DFT results

Task: estimate the r2SCAN+U+rVV10 result for Ba₈MgCdSc₂Ru₂Mo₂O₂₄ [Pmm2].
Answer: volume 13.6 Å³/atom

Task: estimate the r2SCAN+rVV10 result for Bi₄O₅S [Pca2₁].
Answer: volume 17.2 Å³/atom